Compound  Symmetry  System  Functional  Remark  Result
hydrogenated amorphous silicon carbide (SiC:H) with 42% H (modelled as Si40C44H60)  -  reaction Si-C + HF → Si-F + H-C of one molecule with one Si-C bond, at one 1.91 Å bond picked for a low product, with the attacked Si bonded to 1 H and 3 C, and the leaving C to 1 H and 3 Si at angles of 101°, 103° and 131° to the bond  r2SCAN on r2SCAN+rVV10 geometries  barely checked against measurements; the glass is a bond-switching model; probably about 0.2 eV too low, to judge by coupled cluster on molecules  TS energy (relative to the isolated molecule and bare glass) 1.29 eV; activation energy relative to the molecule's lowest-energy state next to the bond 1.45 eV
a-InGaZnO4 (low density, 5.24 g/cc)  -  Zn atom (bonded to 5 O; 3.21 Å from the defect) at an O vacancy holding one H (charge -1; as H on metal; the missing O was bonded to 1 Ga and 2 Zn; nearest metals Zn at 1.3 Å, Zn at 1.6 Å, Ga at 1.7 Å, In at 3.1 Å and Zn at 3.5 Å)  r²SCAN  such values missed their lab check; a learned potential made the glass; metals trap two of the electrons, and in HSE06 such forms are almost never as stable as charge +1  ⁶⁷Zn quadrupolar coupling constant C_Q -11.7 MHz; asymmetry η_Q of the quadrupole coupling tensor 0.28
reaction Ru(CH3NC(CH3)NCH2)(Me-amd)(CO)2* → Ru(Me-amd)(CO)2* + CH3NC(CH3)NCH2* on Ru(10-11)  -  Me-amd: N,N'-dimethylacetamidinate  harmonic transition-state theory on optB88-vdW//rev-vdW-DF2  the same calculation in rev-vdW-DF2 missed its lab check on barriers  log10 of the rate constant of the forward reaction in s⁻¹ at 200 °C 13.0; log10 of the rate constant of the forward reaction in s⁻¹ at 300 °C 13.1; log10 of the rate constant of the forward reaction in s⁻¹ at 400 °C 13.1; log10 k_b (s⁻¹ per site, unit coverages) at 300 °C 2.0
amorphous SiO2 with 4.1 OH per nm²  -  reaction [C5H13O2Si]* + Ru(tmm)(CO)3 → [C5H13O2Si]Ru(tmm)(CO)2* + CO (Ru(tmm)(CO)3 = tricarbonyl(trimethylenemethane)ruthenium) at a full inhibitor layer of trimethoxy(propyl)silane (bound by Si(nPr)(OMe)3 + H* → SiC5H13O2* + CH4O; 2.8 per nm²), 1.45 nm² cell, gas at 10 Pa  transition-state theory on rev-vdW-DF2//r2SCAN+rVV10  not checked against measurements; one patch of a glass that a learned potential made; the separated products may be too high; the slab has a lower form; with estimated vibrations  activation energy from the local Arrhenius slope for gaseous product desorption at 250 °C 0.18 eV; 250 °C desorption rate constant of the gaseous product, as log10(k/s⁻¹) 11.7
cubic BAs  F-43m  in tension along [100], other stresses relaxed  RPBE  -  true axial stress σ_t under 1% tensile strain 2.38 GPa; true axial stress σ_t under 2.5% tensile strain 5.93 GPa; true axial stress σ_t under 5% tensile strain 11.8 GPa; true axial stress σ_t under 7.5% tensile strain 17.4 GPa; true axial stress σ_t under 10% tensile strain 22.7 GPa; true axial stress σ_t under 12.5% tensile strain 27.6 GPa
amorphous indium gallium zinc oxide with an atomic ratio of In:Ga:Zn = 4:1:1  -  O atom (neighbours Zn at 1.93 Å (which has 4 O), In at 2.07 Å (5 O), In at 2.16 Å (5 O); 2.56 Å from the defect) at interstitial H (charge -1; as H on metal; nearest metals In at 1.9 Å, Zn at 2.0 Å, In at 2.0 Å, Ga at 3.2 Å and In at 3.5 Å)  LAK on r2SCAN geometries  such values missed their lab check; a learned potential made the glass; usually not the lowest form at this charge; the sign means little, as η is near 1  oxygen-17 quadrupolar coupling C_Q 2.86 MHz; asymmetry η_Q of the quadrupole coupling tensor 0.96
Sc in the Σ = 5 (210) symmetric tilt boundary of fcc Ir, tilt axis [001]  -  substituting for Ir, 6.05 solute atoms per nm²  PBEsol + Landauer transport  the same calculation in r2SCAN missed its lab check on pure metals' clean boundaries; may not be converged  ΔRA relative to the clean boundary 0.44 fΩ m²; specific resistance 0.888 fΩ m²; ⟨R⟩, average electron reflection probability 64.7 %; conductance per area from the Landauer formula 0.7287 ×10¹⁵ S/m²
cubic ScAl3  Pm-3m  substitutional Ta solute on the Sc site at a coherent (111) twin boundary, a mirror twin, relative to its site in the bulk  RPBE on rescaled r2SCAN geometries (VASP)  not checked against measurements; the reference site may not be converged  E_site at d = 0.0 Å from the fault center (next to 12 Al) 0.077 eV; E_site at d = 2.3 Å from the fault center (next to 12 Al) 0.008 eV
hexagonal Os  P63/mmc  1/3[-12-10](10-10) slip, under 2% compressive biaxial strain in the plane  r²SCAN  -  magnitude of the slip displacement vector 2.683 Å
Ti3Al  P63/mmc  randomly placed Al atoms on Ti sites, 6.2 per 100 lattice sites, or 8% of the Ti sites  PBEsol  -  minimum Al–Al nearest-neighbor distance 2.77 Å; minimum Al–Ti nearest-neighbor distance 2.73 Å; minimum Ti–Ti nearest-neighbor distance 2.72 Å
freestanding HfO2 membrane with (100) faces and 2 cation layers, derived from the polar oIII polymorph (Pca2_1)  -  polar axis c, with 2 H2O taken up on each face per 25 Å² cell  LDA on r2SCAN+rVV10 geometries  not checked against measurements  E − E_ref (ref.: bulk monoclinic P21/c with isolated H2O at 0 K) -336.0 meV per cation; parent bulk phase energy with the monoclinic (P21/c) bulk set to zero 48.6 meV per cation
Ti in place of one Mo atom in the top plane of the Mo(110) surface  -  -  rev-vdW-DF2  -  height of Ti relative to the top atomic plane of the clean surface 0.07 Å; off-site displacement of Ti 0.08 Å; distance between Ti and the closest Mo atom 2.72 Å; Bader charge on Ti 0.93 e; largest atomic displacement in the host lattice 0.05 Å
aqueous conversion of [Co(HPO4)(H2O)5] (octahedral, quartet, ligand bound by 1 phosphoryl O, protonated at phosphoryl O) to [Co(HPO4)(H2O)4] (octahedral, quartet, ligand bound by 2 phosphoryl O, protonated at phosphoryl O)  -  balanced by liquid water; ligand, in any protonation state: phosphate  LC-ωPBE-D3(BJ)/SMD//B3LYP-D4 with no outer waters  not checked against measurements; a structure keeps a stray imaginary mode  standard ΔG at 25 °C 7.7 kJ/mol
N on O's site in amorphous In-Ga oxide (In:Ga = 3:1)  -  at an O site originally bonded to In at 2.14 Å, In at 2.19 Å, In at 2.28 Å  DD-PBE0  a learned potential made the glass; not checked against measurements, and a related check on crystals missed; one site in one model  ΔE for filling V_O with ½N2 (q = 0 → -1, E_F = E_CBM, negative if favorable) 0.61 eV; ΔE for filling V_O with ½N2 (q = +2 → -1, E_F = E_CBM, negative if favorable) 0.29 eV
electron-impact cracking of RhHCl gas to RhCl⁺ + H + 2e⁻  -  -  CCSD(T)//ωB97X-D3(BJ)  not checked against measurements  thermodynamic energy threshold E_thr at 0 K 11.55 eV
Mo adatom on Hf(0001)  -  -  RPBE  the same calculation in r2SCAN+rVV10 missed its lab check on metal adatoms; functionals disagree on its spin; the slab's magnetism may be an artefact  adatom adsorption energy, E_ads = E(slab+atom) − E(slab) − E(atom) -3.649 eV